compound  space group  system  theory  remark  result  expt.
alpha-nickel molybdate  -  Fe_Ni center (site 2 of 2), 1 in 4  r2SCAN+rVV10  -  net spin moment of the cell 10 μB; largest spin moment on one atom 3.557 μB  -
InCdPSe  -  slab model of the (112̄0) surface, about 8 Å thick (on the ordered crystal's own axes), with As for the outermost P  r2SCAN meta-GGA  -  ionization potential 5.56 eV  -
WV₃Ta₂  R3̄m  -  DFT (PBEsol)  -  volume 15.2 Å³ per atom  -
GeBi2Se4  R3m  -  r2SCAN+rVV10  -  mean electron mass 0.59 electron masses  -
VFrTe₂  C2/c  -  HSE06 hybrid DFT  doubtful  computed widest gap near the Fermi level 0.636 eV; computed gap between filled and empty levels 0.636 eV  -
Zn₆HgCdTeSe₇  Cm  -  DFT (PBEsol)  -  volume 24.6 Å³ per atom  -
Al₄PdIr₂La(101̄0) surface  R3̄m  3.7 Å film  r2SCAN meta-GGA  -  work function 3.75 eV  -
TaZr₇C₄N₄  Pm  -  r2SCAN meta-GGA  -  density of states within about 0.4 eV of the Fermi level 0.293 states/eV per atom  -
Nb₃B₂  P4/mbm  -  HSE06 hybrid DFT  -  density of states within about 0.4 eV of the Fermi level 0.239 states/eV per atom  -
RhIrLa₂B₂N₂(001) surface  P4̄m2  22.5 Å film  DFT (PBEsol)  -  work function 2.09 eV  -
Ti₂Hf₂Se₅Te₃  Pm  2D form, 2 layers  rVV10  -  density of states within about 0.2 eV of the Fermi level 0.337 states/eV per atom  -
Cu₂Ni(0001) surface  P3̄m1  12.2 Å film  DFT-LDA  -  work function 5.31 eV  -
lithium manganese borate (LiMnBO₃)  P6̄  Pb_Li center, 1 in 6  WC  not the ground state; doubtful: it includes the strain energy of another functional's geometry  substitution energy 5.03 eV  -
Rh₂BaB₂  I4/mmm  neutral V_Rh center, 25-atom cell  DFT (PBEsol)  -  density of states within about 0.4 eV of the Fermi level 0.368 states/eV per atom  -
Sc4NbCo5  P4/mmm  (110) surface, 8.7 Å film  HSE06 hybrid DFT  -  density of states within about 0.2 eV of the Fermi level 0.435 states/eV per atom; spin polarisation near the Fermi level -13.29 %; largest spin moment on one atom 1.717 μB  -
In₄PAs₂Sb  P1  neutral V_In center (next to 2 As and 2 Sb), 32-atom cell  r2SCAN meta-GGA  -  mean outward shift of the defect site's first shell of neighbours -0.439 Å; largest shift of a host atom 0.629 Å  -
wurtzite-stannite Cu₂MgSiSe₄  -  -  HISS  -  computed widest gap near the Fermi level 2.714 eV; computed gap between filled and empty levels 2.714 eV  -
SnTe  Pnma  -  DFT-LDA  -  density of states within about 0.4 eV of the Fermi level 0.098 states/eV per atom  -
Hg₄Mg₂SeS₅  P1  -  DFT (PBEsol)  -  volume 24.9 Å³ per atom  -
NbCl₂BrI  Immm  -  r2SCAN+D3(BJ)  -  lattice constant a 7.358 Å; lattice constant b 8.125 Å; lattice constant c 9.649 Å  -
V₃Ti₅C₂N₂  Cm  -  r2SCAN meta-GGA  -  computed band gap 0.00 eV  -
In₂Ag₂STe₃  C2  As_S center, 1 in 4  HSE06 hybrid DFT  doubtful: it includes the strain energy of another functional's geometry  substitution energy 1.61 eV  -
ZrHfSe₂Te₂  P3m1  -  vdW-DF3-opt2  doubtful  density of states within about 0.4 eV of the Fermi level 0.284 states/eV per atom  -
Zn₂Cd₃BeTe₆  P1  neutral Liᵢ center, 24-atom cell  DFT (PBEsol)  -  computed widest gap near the Fermi level 1.025 eV; computed gap between filled and empty levels 0.000 eV  -
NbFrF₆(112̄0) surface  R3̄  12.2 Å film  HSEsol  -  computed smallest direct gap 7.417 eV  -
monoclinic vanadium ditelluride  C2/m  2D form, 2 layers  HSE03  -  density of states within about 0.2 eV of the Fermi level 0.275 states/eV per atom; spin polarisation near the Fermi level -18.89 %; largest spin moment on one atom 2.077 μB  -
CrV₂C₂  Cmc2₁  -  r2SCAN meta-GGA  -  volume 9.4 Å³ per atom  -
LaCaNaF₆  P3  neutral V_F center (next to 1 Ca, 8 F, 2 La and 1 Na), 27-atom cell, from the pure elements  WC  doubtful: it includes the strain energy of another functional's geometry  defect formation energy 6.45 eV  -
zinc orthostannate (Zn₂SnO₄)  Cmmm  (110) facet, 9.6 Å film  DFT-LDA  -  ionization potential 7.03 eV  Zn2SnO4 (Fd-3m): ionisation energy = 7.94 eV
InPd₂Th₂(100) surface  P4/mbm  11.7 Å film  BEEF-vdW  doubtful: it includes the strain energy of another functional's geometry  surface energy 1.48 J/m²  -
SnTa₃  P4/mmm  neutral V_Ta center (site 1 of 2), 32-atom cell  r2SCAN meta-GGA  -  density of states within about 0.4 eV of the Fermi level 0.667 states/eV per atom  -
AlZn₂Rh₃(010) surface  Cmmm  18.9 Å film  PET-OMAD-S (machine-learned potential)  -  surface energy 2.09 J/m²  -